Computed values

Crystal & Method & Remark & Defect segregation energy with respect to bulk NiSi (negative = bound) [eV] \\
\hline
diffusion of the pair of substitutional Mg and a vacancy on Si sites along the (110) twin boundary in MnP-type NiSi & RPBE & not checked against measurements & -1.11 \\